DFT results

rhombohedral Ca1 Nb1 O3 (space group R3c)
functional: r²SCAN
volume: 12.4 Å³ per atom

cubic B1 La1 Ni1 (space group P2_13)
functional: r²SCAN
volume: 16.1 Å³ per atom

rhombohedral Be15 Cr1 Fe7 Si1 (space group R3m)
functional: r²SCAN
volume: 8.9 Å³ per atom

monoclinic Cr1 Te4 V1 (space group P2/m)
functional: r2SCAN+rVV10
volume: 26.0 Å³ per atom

monoclinic Hf7 Si1 (space group P2_1/m)
functional: r²SCAN
volume: 21.1 Å³ per atom

tetragonal ordered BeTe0.5Se0.5 (space group P-4m2)
functional: r2SCAN+rVV10
volume: 19.7 Å³ per atom

cubic Be2 Pd1 Sc1 (space group Fm-3m)
functional: r²SCAN
volume: 12.8 Å³ per atom

monoclinic Co1 Si2 Y4 (space group Pm)
functional: r²SCAN
volume: 23.1 Å³ per atom

orthorhombic Ga1 Nb1 Te3 (space group Cmc2_1)
functional: r2SCAN+rVV10
volume: 28.2 Å³ per atom

monoclinic Bi1 Cr2 O5 (space group P2_1/c)
functional: r²SCAN
volume: 11.7 Å³ per atom

MnCoGe2 (space group Pmmm)
functional: r²SCAN
volume: 14.5 Å³ per atom

triclinic Au1 Cs4 Cu3 Se2 Te14 (space group P1)
functional: r2SCAN+rVV10
volume: 34.4 Å³ per atom

orthorhombic Ge1 Si1 Ti1 (space group Cmcm)
functional: r²SCAN
volume: 15.1 Å³ per atom

trigonal Po1 Te3 Tl2 (space group P-3m1)
functional: r2SCAN+rVV10
volume: 34.4 Å³ per atom

monoclinic In2 Mo1 O3 (space group P2_1/c)
functional: r²SCAN
volume: 16.4 Å³ per atom

SrCuScF6 (space group P-62m)
functional: r²SCAN
volume: 12.6 Å³ per atom